Computed values

RPBE run on ZnCd2SSe2 (space group Cm) finished: computed direct band gap = 0.956 eV
PBE run on CaPbTe2 (space group R-3m) finished: computed direct band gap = 1.477 eV
PBE0@PBE run on monoclinic InSe finished: computed direct band gap = 2.259 eV; vs measured: InSe (rhombohedral, R3m): smallest direct gap 1.35 eV
HSE06 run on pyrite-type ZnSe2 (space group Pa-3) finished: computed direct band gap = 1.888 eV